First-principles data

Ta3Au [Cmmm]
functional: revTPSS
DOS within ~0.2 eV of E_F: 0.766 states/eV per atom
⟨v_F⟩: 4.031 10⁵ m/s

rhombohedral CuNiSn4 [R-3m, rhombohedral]
functional: AM05
DOS within ~0.2 eV of E_F: 0.357 states/eV per atom

rhombohedral Zr4CN3 [R-3m, rhombohedral], [0001]–[1-100] shear strain: +4.5%
functional: hybrid DFT (HSE06)
DOS within ~0.2 eV of E_F: 0.248 states/eV per atom
strain energy: 14.52 meV per atom
shear stress component: 8.469 GPa

trigonal Hf3Se4Te2 [P-3m1, trigonal]
functional: HSE06+D3(BJ)
DOS within ~0.2 eV of E_F: 0.092 states/eV per atom